DFT results

| crystal | system | theory | mean Sn-Cl bond length [Å] | mean Sn-Se bond length [Å] | shortest intermolecular Cl-H contact [Å] | shortest intermolecular Se-H contact [Å] | shortest intermolecular H-H contact [Å] |
|---|---|---|---|---|---|---|---|
| solid Sn(C4H10Se)2Cl4 (C4H10Se has SMILES CC[Se]CC) | molecular crystal, space group P21/c, Z = 2 in the primitive cell | rev-vdW-DF2 | 2.477 | 2.748 | 2.81 | 2.94 | 2.32 |